First-principles data

## nickel disilicide (NiSi₂) [Fm3̄m, no. 225], substrate-free layer, 1.24 nm thick, parallel to the (111) plane, 12 atomic layers, Si termination top and bottom, bulk-truncated d_12(Si–Ni) = 0.78 Å, ordered Cl adatoms (8 nm⁻²) on the top face only, 300 K, I ∥ [101̄]
RPBE on rescaled r2SCAN geometries results
remark: not checked against measurements
ballistic conductance divided by width (G_b/W): 7.28 G₀/nm
area-specific ballistic conductance G_bal/A: 0.446 ×10¹⁵ S/m²
(G_bal/A)/(G_bal/A)_bulk: 0.749
σ/σ_bulk (same constant τ): 0.631
ballistic conductance ratio G/G_clean (same crystallographic direction): 0.827

## glassy In₂O₃, O atom (bonded to 4 In; 3.48 Å from the defect) at an O vacancy holding one H (charge +1; as H on metal; the missing O was bonded to 4 In; nearest metals In at 1.8 Å, In at 2.6 Å, In at 2.6 Å, In at 3.6 Å and In at 3.6 Å)
HSE06 on r2SCAN geometries results
remark: such values missed their lab check; a learned potential made the glass; includes a lasting rearrangement of the glass
electric quadrupole coupling constant C_Q of the O-17 nucleus: 2.84 MHz

## Mg-substituted rutile TiO₂ (8-f.u. supercell, 1 Mg_Ti, 1 oxygen vacancy), (101) layer lattice-matched by strain to MoO₂, lowest in energy of the arrangements tried, space group P1, parent rutile cell axes, single domain under constant strain at 0 K
DFT (LDA) results
remark: the same calculation in r2SCAN+rVV10 missed its lab check; for one orientation of the dopants; the cell is polar, so this may be a frozen ferroelectric's response; r2SCAN+rVV10 missed a lab check of how strain shifts anatase's soft mode; undoped rutile TiO2 comes out much too soft
induced out-of-plane polarisation at a field of 1 MV/cm, in the softer sense: 8.33 μC/cm2
stored energy density U (E = 1 MV/cm, out of plane, softer polarity): 3.97 J/cm³

## clean α-Al₂O₃(0001) surface, C atom (bonded to 3 H and C; one of 2 alike) of intact adsorbed GaEt3, adsorbed at a surface density of 0.73 × 10¹⁴ per cm²
PBEsol ΔSCF on r2SCAN+rVV10 geometries results
remark: its lab check passed, but had no case like this; at best metastable, as a reacted form is lower
carbon 1s ionisation energy referred to the adsorbate-free surface's vacuum level after calibration against a single measured line: 289.75 eV

## zinc telluride (ZnTe) [F4̄3m, no. 216], Hᵢ, ground-state configuration in each charge state
DD-r2SCAN results
remark: not checked against measurements
minimum principal component of the elastic dipole tensor, charge state -1, Fermi level at the valence band maximum (positive for expansion): 0.6 eV
middle of the three eigenvalues of the elastic dipole P, charge state q = -1, Fermi level pinned at the VBM, P > 0 for expansion: 1.9 eV
largest principal value of the elastic dipole tensor in charge state -1 with the Fermi level at the VBM (positive for lattice expansion): 2.2 eV

## non-crystalline In–Ga–Zn oxide with [In]:[Ga]:[Zn] = 3:1:2, Ga atom (bonded to 4 O; 3.48 Å from the defect) at interstitial H (charge +1; as a hydroxyl; nearest metals Zn at 2.3 Å, Zn at 2.4 Å, In at 2.6 Å, In at 2.6 Å and In at 2.8 Å)
HSE06 on r2SCAN geometries results
remark: such values missed their lab check; a learned potential made the glass
⁷¹Ga NMR quadrupolar coupling parameter C_Q: 18.0 MHz

## the aqueous equilibrium [BiCl4(H2O)2]⁻ + Cl⁻ ⇌ [BiCl5(H2O)]²⁻ + H2O
DLPNO-CCSD(T)/CBS//B3LYP-D4 plus ωB97M-V/SMD solvation with no outer waters results
remark: the same calculation in ωB97M-V/SMD missed its lab check; the method's mean absolute error on like measurements is 9.5 log units
base-10 logarithm of the binding constant K at 25 °C: 5.7

## diamond cubic elemental silicon [Fd3̄m, no. 227], Al_{Si}–Cᵢ, charge 0, spin 1/2, about C2v symmetry, nucleus: C with 2 Si at 1.82 Å and 1 Al at 1.88 Å, part of the defect and with the most spin
r2SCAN on HSE06 geometries results
net unpaired spin inside the atomic Voronoi polyhedron: 0.576 electrons

## amorphous In-Ga-O with In:Ga = 2:1, In atom (neighbours O at 2.06, 2.10, 2.12 and 2.15 Å; H at 1.88 Å; nearest metal Ga at 3.18 Å; 1.88 Å from the defect) at interstitial H (charge -1; as H on metal; nearest metals In at 1.9 Å, In at 1.9 Å, In at 2.8 Å, In at 3.0 Å and In at 3.3 Å)
HSE06 ΔSCF on r2SCAN geometries results
remark: not checked against measurements; a learned potential made the glass; usually not the lowest form at this charge; includes a lasting rearrangement of the glass; without the cell's charged background, about 0.2 eV higher per unit of positive charge
In 3d core-level binding energy shift relative to the In average in the defect-free film: -0.14 eV

## amorphous In-Ga-O with In:Ga = 1:1, In atom (bonded to 6 O; 2.84 Å from the defect) at an O vacancy holding two H (charge 0; as two H on metals; the missing O was bonded to 1 In and 2 Ga; nearest metals Ga at 1.8 Å, In at 2.1 Å, Ga at 2.9 Å, Ga at 3.0 Å and Ga at 3.3 Å)
HSE06 on r2SCAN geometries results
remark: such values missed their lab check, which had only other elements; a learned potential made the glass; includes a lasting rearrangement of the glass
quadrupole coupling constant C_Q of ¹¹⁵In: 323 MHz

## cubic gallium monophosphide, Al_{Ga}, defect conc. 1E20/cm³, charge 0
PBEsol (partly with r2SCAN force constants) + T-matrix and Boltzmann transport results
remark: the same calculation in r2SCAN missed its lab check
κ_ph at room temperature for a 20 nm phonon-boundary scattering length: 7.21 W/(m K)
κ_ph at room temperature for a 100 nm phonon-boundary scattering length: 17.6 W/(m K)
κ_ph at room temperature for a 1000 nm phonon-boundary scattering length: 41.9 W/(m K)

## amorphous In-Ga-Zn oxide (In:Ga:Zn = 2:2:1), O atom (neighbours Zn at 2.06 Å (which has 4 O), In at 2.13 Å (5 O), In at 2.13 Å (5 O), In at 2.19 Å (6 O)), defect-free, quenched sample 5
LAK ΔSCF on r2SCAN geometries results
remark: not checked against measurements; a learned potential made the glass
O 1s core-level binding energy shift relative to the O average in the defect-free film: 0.30 eV